Simulation summary

LaTlI, neutral iodine on the thallium site in a sheet, vs. pure elements, 24 atoms/cell / SevenNet-0 (machine-learned potential) / formation energy -0.96 eV
CdHg$_6$Te$_7$ (space group #1), neutral mercury self-interstitial, vs. pure elements, 28 atoms/cell / AM05 (remark: doubtful: it includes the strain energy of another functional's geometry) / formation energy 1.53 eV
In2GaTe2Se (space group I4mm), neutral Te vacancy (next to 1 Ga and 5 In), 30-atom cell, from the pure elements / MS1 (remark: doubtful: it includes the strain energy of another functional's geometry) / formation energy 1.09 eV
Zr$_4$NbN$_5$ (space group #166), neutral interstitial carbon atom, vs. pure elements, 30 atoms/cell / mBEEF (remark: doubtful: it includes the strain energy of another functional's geometry) / formation energy 3.66 eV